First-principles data

CoIr2 (#12), (001) surface, 12.0 Å thick film / r²SCAN+rVV10 (remark: doubtful: it includes the strain energy of another functional's geometry) / surface energy: 3.34 J/m2
MnV2Br6 (#12), 2D slab, 1 monolayer / r²SCAN+rVV10 (remark: not the ground state) / largest spin moment on one atom: 4.621 μB
V6RuCo (Pm-3), Ir substituting for Co, 1 in 4 / r2SCAN / density of states within about 0.4 eV of the Fermi level: 0.806 states/eV per atom
SnIn3Ag4Au2 (#38) / r2SCAN / density: 10.60 g/cm³ / mean distance to the nearest neighbour: 2.834 Å / lattice constant a: 5.202 Å / lattice constant b: 5.224 Å / mean distance from In to its 10 nearest neighbours: 3.041 Å / mean distance from Sn to its 10 nearest neighbours: 3.059 Å
Bi3Y4 (#220), Sn_Bi defect, 1 in every 12 substituted / r2SCAN / lattice constant a: 9.371 Å / mean distance from the doped site to its 8 nearest neighbours: 3.196 Å / change in volume per atom: -0.181 %
NiMn2O4 (Imma) / r2SCAN / lattice constant a: 5.804 Å / lattice constant b: 5.922 Å / lattice constant c: 8.430 Å
HfSbTe (Immm), (100) surface, 7.7 Å film / HSE06 / calculated band gap: 0.00 eV
PtSn2S6 (#12), 2D slab, 1 monolayer / r²SCAN+D3(BJ)+SOC / hole mass (harmonic mean over directions): 0.514 m_e